{"compound": "gas-phase ligand-exchange reaction ReF6 + AlI3 → ReF5I + AlFI2", "method": "r2SCAN-D4//ωB97X-D3(BJ)", "remark": "not checked against measurements; strong spin-orbit coupling is left out", "transition-state enthalpy at 298 K (relative to the separated reactants, doublet path, step 1 of 2) [kJ/mol]": -1.9}
{"compound": "ZnF2 (110) surface", "system": "reaction Zn* + 2 F* + DME(g) → Zn vacancy + ZnF2(DME)(g) (DME = 1,2-dimethoxyethane) at a top Zn atom (originally bonded to 5 F), 1.65 nm² surface cell", "method": "RPBE//r2SCAN+rVV10", "remark": "not checked against measurements", "overall reaction energy per atom removed [eV]": 1.36}
{"compound": "HfO2", "space_group": "Pca21", "system": "Zr(Hf)-Ti(Hf), charge -2, spin 1, about C1 symmetry, nucleus: O with 1 Zr at 2.03 Å, 1 Hf at 2.04 Å and 1 Ti at 2.15 Å, 2.15 Å from the atom with the most spin", "method": "r2SCAN on HSE06 geometries", "remark": "the electron may be partly the host's own", "net spin on the atom (in its Voronoi cell) [electrons]": 0.030}
{"compound": "a single V adatom on bare GaN(10-10)", "method": "DFT-PBEsol", "remark": "the same calculation in r2SCAN+rVV10 missed its lab check on barriers; the adatom is metastable, as it's lower once it enters or rearranges the surface; assumes that the spin changes freely along the path; functionals disagree on its spin", "hopping diffusion barrier in the easiest direction [eV]": 0.883, "hopping diffusion barrier in the second easiest direction [eV]": 2.546}
{"compound": "monoclinic ZrO2", "space_group": "P21/c", "system": "Hf(Zr)-Ge(Zr), spin-1/2 center with charge +1 and roughly C1 symmetry", "method": "r2SCAN on HSE06 geometries", "net spin on all the Ge atoms [electrons]": 0.00, "net spin on all the Hf atoms [electrons]": -0.01, "net spin on all the O atoms [electrons]": 1.04, "net spin on all the Zr atoms [electrons]": -0.02}
{"compound": "OH-terminated α-cristobalite SiO2(101) with 4.9 single Si-OH groups per nm²", "system": "band of the symmetric In-C stretch of CH3 bonded to In (one mode per cell) at the reacting site after the step Hf-O-H* + InMe3 → Hf-O-InMe2* + CH4 (earlier: HfCl4 binds at O-H and loses Cl as HCl, then H2O replaces the grafted group's Cl with OH, releasing HCl (three times)), cell area 1.6 nm²", "method": "r2SCAN+rVV10", "remark": "such values missed their lab check in r2SCAN+rVV10; the product may have lower forms", "harmonic wavenumber [cm-1]": 486, "harmonic wavenumber with D in place of H [cm-1]": 443}
{"compound": "amorphous InGaZnO_x (In/Ga/Zn molar ratio 2/3/1)", "system": "O atom (bonded to 2 In and 2 Ga; to 1 In and 2 Ga without the defect; 3.42 Å from the defect) at an O vacancy (charge 0; the missing O was bonded to 2 Ga and 1 Zn; nearest metals Ga at 0.9 Å, Ga at 2.0 Å, Zn at 2.2 Å, Zn at 2.9 Å and Ga at 3.2 Å)", "method": "DFT-r2SCAN", "remark": "such values missed their lab check; a learned potential made the glass; includes a lasting rearrangement of the glass; the sign means little, as η is near 1", "quadrupole coupling C_Q of ¹⁷O [MHz]": -2.37, "field-gradient asymmetry η": 0.95}
{"compound": "non-crystalline In-Ga oxide of metal composition In:Ga = 3:1", "system": "In atom (with a share of the trapped electrons; neighbours O at 2.04, 2.23, 2.25, 2.37 and 2.39 Å; nearest metal In at 2.87 Å; 1.96 Å from the defect) at an O vacancy (charge 0; the missing O was bonded to 3 In and 1 Ga; nearest metals In at 1.8 Å, In at 2.0 Å, Ga at 2.1 Å, In at 2.7 Å and Ga at 3.7 Å)", "method": "HSE06 ΔSCF on r2SCAN geometries", "remark": "not checked against measurements; a learned potential made the glass; it may ionize in a larger cell", "core-level In 3d binding-energy shift (relative to its element's mean in the defect-free film) [eV]": -0.77}
{"compound": "amorphous La2O3", "system": "reaction La-O + H2 → La-H + H-O of one molecule with one La-O bond, at one 2.31 Å bond picked as typical, with the attacked La bonded to 5 O, and the leaving O to 4 La at angles of 98°, 103° and 124° to the bond, at the transition state", "method": "r2SCAN+rVV10", "remark": "a learned potential made the glass; other bonds change too; the attacked bond doesn't fully break", "Bader charge of the attacked La [e]": 2.04, "Bader charge of the leaving O [e]": -1.31, "Bader charge of the molecule's attacking H [e]": -0.39, "Bader charge of the transferred H [e]": 0.29}
{"compound": "Ga-doped polar orthorhombic Hf0.25Zr0.75O2 (Pca2₁) with Ga on 6.25% of cation sites and charge-compensating vacancies on 1.56% of O sites", "system": "zero stress, one Zr23Hf7Ga2O63 special quasirandom structure (SQS)", "method": "DFT (LDA)", "remark": "not checked against measurements", "calculated band gap (counting any defect levels) [eV]": 3.60}
{"compound": "H3O⁺-assisted cleavage of the In–O bond by HF in water for the In(OH)2(H2O)-OIn(OH)2(H2O) cluster model of In2O3", "system": "extra explicit H2O: 3, etchant: 1 mol/L, preassociated, pathway: metal binds incoming ligand first", "method": "ωB97M-V/C-PCM//B3LYP-D4", "remark": "this method missed its lab check; the change with temperature is unreliable; a structure keeps a stray imaginary mode; the metal has fewer neighbors than in many solids, so may react far more easily than its film; the metal may hold too few waters; ωB97M-V's barriers on metals are below measured ones; forms with a further bridge, which can be much lower, were left out", "log10 of the Eyring rate per bond in s⁻¹ (80 °C, 1 mol/L of preassociated etchant)": 2.8}
{"compound": "amorphous InGaZnO_x (In/Ga/Zn molar ratio 5/1/3)", "system": "O atom (bonded to 3 In and 1 Zn at 2.04 to 2.50 Å), quenched structure 5, no defects", "method": "r2SCAN with semicore states", "remark": "such values missed their lab check; a learned potential made the glass", "quadrupole coupling C_Q of ¹⁷O [MHz]": 3.66}